Simulation summary

1. clean Ru(0001), reaction MoCl3* → MoCl2* + Cl* (further dissociation; following MoCl5 → MoCl4* + Cl* and then MoCl4* → MoCl3* + Cl*; the grafted Mo is bonded to four Ru of the surface), surface cell area 1.01 nm²: rev-vdW-DF2//r2SCAN+rVV10 (remark: not checked against measurements; other bonds change too; the initial surface has a lower form) reaction energy, E(products) − E(reactants) -1.32 eV